Computed values

CaGaGdHfO6 (No. 7) was studied in r2SCAN meta-GGA, where its incompressibility equals 186 GPa.